RPBE run on bcc-Mo Σ19 (116)[1-10] symmetric tilt grain boundary containing Cu, 1.63 solute atoms per nm² (remark: the same calculation in r2SCAN missed its lab check) finished: ΔE_seg of the lowest-energy segregation site vs. the most stable bulk Mo site (negative = favourable) = -1.16 eV